Computed values

Task: estimate the r2SCAN+rVV10 result for a single Os adatom on Mo(110).
Answer: distance to the nearest Mo atom (at its lowest site) 2.37 Å, height above the clean surface's outermost atom (at its lowest site) 1.77 Å, Bader charge (at its lowest site) -0.78 e and magnitude of its Hirshfeld spin moment (at its lowest site) 0.00 μB